Simulation summary

We ran HSE06 on an O vacancy with extra H near the As-terminated In$_{0.5}$Ga$_{0.5}$As(001)/Al$_2$O$_3$ interface (5.2 Å into the amorphous Al2O3 from interface 1, the upper As-terminated (001) face of In0.5Ga0.5As against Al2O3) (remark: one site in one model; one charge is only metastable; the passivant doesn't stay bonded at the defect; includes a wider rearrangement of the stack; this method missed its lab check) and found that its +3/+1 CTL relative to the In$_{0.5}$Ga$_{0.5}$As VBM is -0.49 eV.